- YAm2TaO6 (P2_1/c, No. 14): r2SCAN atomic volume 14 Å^3/atom
- CsTcF5 (Imma): r2SCAN atomic volume 20 Å^3/atom
- Ta2Ni3Zn (P6_3/mmc, No. 194): r2SCAN atomic volume 13 Å^3/atom
- Ca6MgAg2 (Immm, No. 71): r2SCAN atomic volume 33 Å^3/atom
- LiMn5Br12 (C2/m, No. 12): r²SCAN+U+rVV10 atomic volume 26 Å^3/atom
- Y2H4S (R-3m, No. 166): r2SCAN atomic volume 12 Å^3/atom
- NaNbO2F2 (P2_1/c, No. 14): r2SCAN atomic volume 13 Å^3/atom
- Ti13Nb3 (Amm2, No. 38): r2SCAN atomic volume 18 Å^3/atom